First-principles data

Within rev-vdW-DF2, atomic iodine adsorbed on the Si-terminated (10-12) surface of NbSi$_2$ with 7.8 preadsorbed CH$_3$ per nm² (supercell area of 1.53 nm²) (remark: the surface itself rearranges; may include a further rebuilding of the surface) is found to have a minimum adsorbate–surface I–Nb distance of 2.83 Å.